Ge8S3Se4Te (R3m, rhombohedral) was studied in GGA-PBEsol (remark: doubtful: it relaxed to a cell whose proportions differ from the given one's by over 8%), where its energy of formation equals -0.23 eV/atom.
Within r²SCAN, Au2MgSiTe4 (I-4, tetragonal) is found to have a calculated smallest direct gap of 0.466 eV.